Calculated properties

According to r2SCAN-D4//rev-vdW-DF2, crystalline Sc(C<sub>5</sub>H<sub>5</sub>)<sub>3</sub> (molecular crystal, space group P212121, 4 formula units per primitive cell, hypothetical packing copied from the Yb analogue) (remark: the same calculation in rev-vdW-DF2 missed its lab check on differences between like compounds) has an E<sub>sub</sub> (no ZPE or thermal corrections) of 106.9 kJ mol⁻¹, a heat of sublimation at 298 K of 101.5 kJ mol⁻¹ and a DFT-D4 dispersion term in the electronic sublimation energy of 63.2 kJ mol⁻¹.
According to r2SCAN with semicore states, an In atom (bonded to 5 O at 2.03 to 2.22 Å) in amorphous InGaZnO_x (In/Ga/Zn molar ratio 4/2/3) (defect-free, quenched sample 6) (remark: such values missed their lab check, which had only other elements; a learned potential made the glass) has a quadrupole coupling constant C_Q of ¹¹⁵In of 218 MHz.
According to r2SCAN meta-GGA, an O atom (bonded to 1 Ga and 2 Zn; to 1 Ga and 3 Zn without the defect; 1.70 Å from the defect) at interstitial H (charge +1; as a hydroxyl; nearest metals Zn at 2.5 Å, In at 2.6 Å, Ga at 2.9 Å, Zn at 2.9 Å and Zn at 3.1 Å) in amorphous InGaZnO4 (cooled at 3 K/ps) (remark: not checked against measurements; a learned potential made the glass; includes a lasting rearrangement of the glass; without the cell's charged background, about 0.2 eV higher per unit of positive charge; with the core hole its sign may differ) has an initial-state ΔBE(O 1s) vs. the O mean in the defect-free film of 0.30 eV and an initial-state O 1s core-level shift (CLS) from the same atom's binding energy in the pristine structure of -0.41 eV.
According to PBE0-D3(BJ)//ωB97X-D3(BJ), the gas-phase dissociative ionization e⁻ + SiMe(NCO) → SiMe⁺ + NCO + 2 e⁻ (remark: not checked against measurements) has a reaction threshold energy from thermochemistry at 0 K of 11.85 eV.